Ba2HOBr (P3m1, No. 156) (at a temperature of 600 K) was studied in r²SCAN+rVV10, where its 3rd-order/2nd-order force ratio in percent for thermal displacements with classical statistics equals 29, its percentage contribution of four-phonon processes to the scattering of heat-carrying phonons equals 19 and its percentage of lattice thermal conductivity from wave-like tunnelling equals 7.
Within r²SCAN + SOC, conduction electrons in InVO2(SeO3)2 (Pm, No. 6) is found to have a S (300 K, doping 1e+18 cm⁻³) of -726 μV/K, a S (300 K, doping 1e+19 cm⁻³) of -528 μV/K, a S (300 K, doping 1e+20 cm⁻³) of -328 μV/K and a S (300 K, doping 1e+21 cm⁻³) of -117 μV/K.
FeTiTaO6 (P42nm, No. 102) was studied in r²SCAN+U, where its net spin moment equals 0.0 μB per atom.
Within r²SCAN + SOC, mobile holes (h⁺) in CrB-type tantalum monoboride (remark: The undoped crystal's own electrons and holes change the coefficient by 10 μV/K or more up to 10²¹ per cm³ at 300 K, up to 10²¹ at 600 K and up to 10²¹ at 900 K, and the second set's often at heavier doping and lower temperature too. Those values, of which some even have their sign reversed, hang on the overlap, and on giving electrons and holes the same relaxation time. r2SCAN can close a real gap. HSE06 gives these bands no gap) is found to have a S (600 K, doping 1e+18 cm⁻³) of -25 μV/K, a S (600 K, doping 1e+19 cm⁻³) of -25 μV/K, a S (600 K, doping 1e+20 cm⁻³) of -25 μV/K and a S (600 K, doping 1e+21 cm⁻³) of -26 μV/K.